compound  space group  system  functional  remark  result
V_O defect in a stack of a-HfO2 sandwiched between Ru(0001) electrodes  -  9.3 Å from the electrode's outer plane at interface 1, in the amorphous HfO2, at a site bonded to 3 Hf, 10.5×10¹³ per cm²  LAK  one site in one model; includes a wider rearrangement of the stack; a lone defect's would differ; far spins add noise; not checked against measurements  formation energy at the electrode's Fermi level (against O2 molecules) 3.66 eV; scavenging energy to move this site's O into the electrode (negative if favourable) (between the electrode's inner atoms) 4.76 eV; energy to move this site's O to the nearer interface (negative if favourable) 0.20 eV
ionizing electron–PO(OH)2 collision producing PO(OH) + OH⁺ + 2e in the gas phase  -  -  PBE0-D3(BJ)//ωB97X-D3(BJ)  not checked against measurements  thermochemical threshold energy at 0 K 15.45 eV
the reaction Al(CH3)(Cp)* → Al(Cp)* + CH3* on Al/Rh-terminated RhAl(110)  -  -  rev-vdW-DF2  -  Al-C distance in the transition state (breaking bond) 2.45 Å; magnitude of the transition state's imaginary frequency (rigid slab) 149 cm-1; net Bader charge on the adsorbate in the transition state 0.31 e; zero-point correction to the forward barrier 0.00 eV
gas-phase dissociation MoCl2(OEt) → MoCl(OEt) + Cl  -  -  B2GP-PLYP-D3(BJ)//ωB97X-D3(BJ)  not checked against measurements  bond dissociation energy at 0 K 4.27 eV
amorphous Si3N4 with 4.3 NH2 and 4.3 NH per nm²  -  (ethylcyclopentadienyl)(pyrrolyl)ruthenium adsorbed on a full inhibitor layer of acetylacetone (enol) (bound by Hacac + NH2* → C5H7O2* + NH3; 3.4 per nm²), 1.16 nm² cell  rev-vdW-DF2//r2SCAN+rVV10  not checked against measurements; one patch of a glass that a learned potential made; the slab has a lower form  molecular adsorption energy (negative if bound) -0.64 eV
IrAl  Pm-3m  randomly placed interstitial O atoms, 11.8 per 100 lattice sites  GGA-PBEsol  a cell changed shape, which a film might not allow; not fully relaxed  typical distance from O to the nearest O 2.77 Å; typical distance from O to the nearest Al 1.82 Å; typical distance from O to the nearest Ir 2.06 Å; typical distance from Al to the nearest Al 2.90 Å; typical distance from Al to the nearest Ir 2.49 Å; typical distance from Ir to the nearest Ir 2.84 Å
hydroxylated α-Al2O3(0001) surface with 15.3 bridging OH groups per nm²  -  band of the Hf-Cl stretch of Cl bonded to Hf (one mode per cell) at the reacting site after the step O-H* + O-HfCl3* → (O)2HfCl2* + HCl (earlier: HfCl4 binds at O-H and loses Cl as HCl), 1.4 nm² cell  rev-vdW-DF2  not checked against measurements; the product may have lower forms; less sure, as it couples to atoms that were held  infrared intensity (per cell, field normal to the surface) 9.5 km/mol
α-tin monoxide  -  interstitial W atom  DD-RSH-CAM  an unsure finite-size correction; a lower state may be missing; spin-orbit coupling matters here, and is left out; less sure for a partly filled d or f shell; the host's gap may be too wide; this method missed its lab check  transition level above valence band (+1/0) 0.47 eV; transition level below conduction band (+1/0) 0.03 eV